Simulation summary

rVV10 predicts that Cu2MoBr6 (R-3) has a C13 of 10.32 GPa, a C33 of 33.29 GPa, a C44 of 5.47 GPa, a largest atomic spin magnetic moment of 1.793 μ_B and a Poisson's ratio (Hill) of 0.344. DFT (PBEsol) gives AuCsS2 (P4/mbm, tetragonal) a C13 of 12.82 GPa, a C33 of 113.1 GPa, a C44 of 11.87 GPa, a Poisson's ratio (Hill) of 0.286, a longitudinal sound speed in the polycrystalline material of 2.737 km s⁻¹ and a transverse elastic wave velocity in the polycrystal of 1.498 km s⁻¹. DFT (PBEsol) predicts that CsKNa2Te2 (P-3m1, trigonal) has a C13 of 8.12 GPa, a C33 of 20.34 GPa, a C44 of 9.86 GPa, a Poisson's ratio (Hill) of 0.224, a longitudinal sound speed in the polycrystalline material of 2.885 km s⁻¹ and a transverse elastic wave velocity in the polycrystal of 1.721 km s⁻¹. DFT (PBEsol) gives Na2PbSnCl6 (R3) a C13 of 16.41 GPa, a C33 of 23.94 GPa, a C44 of 8.38 GPa, a Poisson's ratio (Hill) of 0.367, a longitudinal sound speed in the polycrystalline material of 2.865 km s⁻¹ and a transverse elastic wave velocity in the polycrystal of 1.313 km s⁻¹. GAM predicts that AlAs4Ga5P2 (R3, rhombohedral) has a C13 of 21.40 GPa, a C33 of 144.1 GPa, a C44 of 37.07 GPa, a Poisson's ratio (Hill) of 0.209, a theoretical Vickers hardness (H_v, empirical model) of 6.699 GPa and a longitudinal sound speed in the polycrystalline material of 5.245 km s⁻¹. DFT (PBEsol) predicts that AgLiIn2Se4 (I-4) has a C13 of 36.34 GPa, a C33 of 53.41 GPa, a C44 of 19.70 GPa, a Poisson's ratio (Hill) of 0.351, a longitudinal sound speed in the polycrystalline material of 3.392 km s⁻¹ and a transverse elastic wave velocity in the polycrystal of 1.625 km s⁻¹. BEEF-vdW gives In2Ni (P4/mmm, tetragonal) a C13 of 47.95 GPa, a C33 of 126.7 GPa, a C44 of 24.36 GPa, a Poisson's ratio (Hill) of 0.298, a longitudinal sound speed in the polycrystalline material of 3.796 km s⁻¹ and a transverse elastic wave velocity in the polycrystal of 2.037 km s⁻¹. HISS predicts that IrLiS2 (P-3m1, trigonal) has a C13 of 40.68 GPa, a C33 of 96.23 GPa, a C44 of 30.59 GPa, a Poisson's ratio (Hill) of 0.265, a longitudinal sound speed in the polycrystalline material of 4.654 km s⁻¹ and a transverse elastic wave velocity in the polycrystal of 2.632 km s⁻¹. HSE06 hybrid DFT predicts that Se2SnTa (P-6m2, hexagonal) has a C13 of 18.95 GPa, a C33 of 163.1 GPa, a C44 of 8.42 GPa and a Poisson's ratio (Hill) of 0.324. HSEsol predicts that PSiW2 (P4mm, tetragonal) has a C13 of 148.3 GPa, a C33 of 529.4 GPa, a C44 of 203.8 GPa, a Poisson's ratio (Hill) of 0.206, a longitudinal sound speed in the polycrystalline material of 6.437 km s⁻¹ and a transverse elastic wave velocity in the polycrystal of 3.919 km s⁻¹. DFT (PBEsol) predicts that LiTe2V (P63/mmc, hexagonal) has a C13 of 31.05 GPa, a C33 of 78.77 GPa, a C44 of 33.28 GPa, a Poisson's ratio (Hill) of 0.232, a longitudinal sound speed in the polycrystalline material of 4.009 km s⁻¹ and a transverse elastic wave velocity in the polycrystal of 2.369 km s⁻¹. rVV10 gives ScSiTe3 (P-31m, trigonal) a C13 of 12.76 GPa, a C33 of 33.50 GPa, a C44 of 10.34 GPa and a Poisson's ratio (Hill) of 0.252.